Calculated properties

Sr2CdSb2(010) surface in #36, t_film = 8.8 Å; GGA-PBEsol; calculated E_gap: 0.57 eV
Ta2W2Mo(10-11) surface in #166, t_film = 11.3 Å; WC; calculated E_gap: 0.00 eV
PdCoNiRhO6 in #146; r²SCAN; magnetization M: 0.20 μB/atom
Hf5GaSb3 in #193, Bi at the Sb position (BiSb), sublattice concentration 1/12; SCAN; density of states within about 0.4 eV of the Fermi energy: 0.389 states/eV per atom